compound & system & functional & remark & ε(+2/+1) − E$_{VBM}$, ZnO [eV] & ε(+2/0) − E$_{VBM}$, ZnO [eV] \\
\hline
O monovacancy near the interface of ZnO(11$\bar{2}$0) capped with amorphous Al$_{2}$O$_{3}$ & 1.7 Å from interface 1 in a-Al$_{2}$O$_{3}$, coordinated by 3 Al & TASK & one site in one model; one charge is only metastable; a nearby site is lower; a lower state of another sort isn't counted; a lower structure may be missing; the same calculation in HSE06 missed its lab check & 3.22 & 2.55 \\